Within DFT (PBE), ordered Si0.375Ge0.625 (P3m1, #156) is found to have a formation energy per atom of 0.03 eV per atom.